Simulation summary

| Compound | Space group | Theory | Result |
|---|---|---|---|
| Al2CuFeIr2Ti2 | P-4m2 | r2SCAN | electrons per atom (filled shells, Ti 3d) 2.9; band centre from the Fermi level (filled shells, Ti 3d) -2.62 eV; electrons per atom (filled shells, Fe 3d) 6.9; band centre from the Fermi level (filled shells, Fe 3d) -1.89 eV; electrons per atom (filled shells, Ir 5d) 8.1; band centre from the Fermi level (filled shells, Ir 5d) -3.59 eV |
| (C6H4O2)(C6I2F4) | P-1 | r2SCAN+rVV10 | electrons per atom (filled shells, C 2p) 2.5; band centre from the valence band top (filled shells, C 2p) -5.54 eV; electrons per atom (filled shells, H 1s) 0.7; band centre from the valence band top (filled shells, H 1s) -6.20 eV; electrons per atom (filled shells, O 2p) 4.5; band centre from the valence band top (filled shells, O 2p) -3.88 eV |
| CeCl6RbSc | C2/c | r2SCAN+U | electrons per atom (filled shells, Rb 4p) 6.0; band centre from the valence band top (filled shells, Rb 4p) -12.73 eV; electrons per atom (filled shells, Ce 5d) 1.2; band centre from the valence band top (filled shells, Ce 5d) -5.82 eV; electrons per atom (filled shells, Ce 4f) 1.4; band centre from the valence band top (filled shells, Ce 4f) -1.26 eV |
| Pd5Zr | C2/m | r2SCAN | electrons per atom (filled shells, Zr 4d) 2.7; band centre from the Fermi level (filled shells, Zr 4d) -3.17 eV; electrons per atom (filled shells, Pd 4d) 9.3; band centre from the Fermi level (filled shells, Pd 4d) -2.89 eV |
| Fr2I6InY | Fm-3m | r2SCAN+rVV10 | electrons per atom (filled shells, Y 4d) 1.8; electrons per atom (filled shells, In 5s) 1.9; band centre from the valence band top (filled shells, In 5s) -2.72 eV; electrons per atom (filled shells, In 5p) 1.1; electrons per atom (filled shells, I 5p) 5.4; band centre from the valence band top (filled shells, I 5p) -2.23 eV |
| C15H11CrNO3 | P-1 | r2SCAN+rVV10 | electrons per atom (filled shells, N 2p) 3.6; band centre from the valence band top (filled shells, N 2p) -3.94 eV; electrons per atom (filled shells, H 1s) 0.7; band centre from the valence band top (filled shells, H 1s) -6.39 eV; electrons per atom (filled shells, Cr 3d) 5.3; band centre from the valence band top (filled shells, Cr 3d) -1.34 eV |
| AgOSY | Pcca | r2SCAN | electrons per atom (filled shells, S 3p) 4.9; band centre from the valence band top (filled shells, S 3p) -2.08 eV |
| Cu2GaNiS4 | I-42m | r2SCAN | electrons per atom (filled shells, Ga 4p) 1.7; electrons per atom (filled shells, S 3p) 4.8; band centre from the Fermi level (filled shells, S 3p) -3.91 eV |
| Zr8C5N3 | R-3m | r2SCAN | electrons per atom (filled shells, Zr 4d) 2.6; band centre from the Fermi level (filled shells, Zr 4d) -3.84 eV; electrons per atom (filled shells, C 2p) 3.3; band centre from the Fermi level (filled shells, C 2p) -3.23 eV; electrons per atom (filled shells, N 2p) 4.2; band centre from the Fermi level (filled shells, N 2p) -4.64 eV |
| AlLaS4Sr | P2_1/m | r2SCAN | electrons per atom (filled shells, La 5d) 1.7; electrons per atom (filled shells, La 4f) 0.2; band centre from the valence band top (filled shells, La 4f) -1.51 eV; electrons per atom (filled shells, Al 3p) 1.7; electrons per atom (filled shells, S 3p) 4.9; band centre from the valence band top (filled shells, S 3p) -1.99 eV |
| EuCu2Ge2 | I4/mmm | r2SCAN | electrons per atom (filled shells, Ge 4s) 1.4; band centre from the Fermi level (filled shells, Ge 4s) -8.92 eV; electrons per atom (filled shells, Ge 4p) 3.1; band centre from the Fermi level (filled shells, Ge 4p) -3.09 eV |
| Ca5Sn3 | I4/mcm | r2SCAN | electrons per atom (filled shells, Sn 5s) 1.7; band centre from the Fermi level (filled shells, Sn 5s) -6.76 eV; electrons per atom (filled shells, Sn 5p) 4.2; band centre from the Fermi level (filled shells, Sn 5p) -1.34 eV |